Calculated properties

r2SCAN+U gives Co1 Ge1 Ni1 O4 (space group P4_122) an E(VB) − E(VB−1) in the spin channel of the valence-band maximum of 0.13 eV.

r²SCAN gives In1 S2 Ta1 (space group P-6m2) an average In Bader charge of 0.37 e, an average Ta Bader charge of 1.71 e and an average S Bader charge of -1.04 e.

r²SCAN predicts that Mn5Pt6Cu (space group Immm) has a Drude plasma frequency of 3.09 eV, a r.m.s. Fermi speed of 5.49 ×10⁵ m/s, a ρ0 × λ of 30.4 ×10⁻¹⁶ Ω m², a ħω_p,min of 2.31 eV, a plasma frequency along the direction where it is highest of 3.66 eV and a resistivity–mean free path product along the best axis of 22.7 ×10⁻¹⁶ Ω m².

r²SCAN gives Al1 Cu1 Pd1 Sr1 (space group R3m) a spectral width of the hyperbolic regime of 0.18 eV and an avg. Im ε_inter for λ from 800 to 2500 nm of 13.